{"formula": "demicheleite-(Br) (BiBrS)", "xc": "PBE+D3", "directional harmonic mean hole mass ⟨1/mh*⟩⁻¹ [m_e]": 0.957}
{"formula": "CdS2Se2Zn3", "sg": "Cmm2, No. 35", "case": "+2.4% (100) biaxial strain", "xc": "PBEsol", "electron effective mass m* [m_e]": 0.11}